First-principles data

| formula | symmetry | method | remark | average F-site bond length (4 nearest neighbors) [angstrom] |
|---|---|---|---|---|
| CuGaAsF | I212121 | GGA-PBE | doubtful | 2.512 |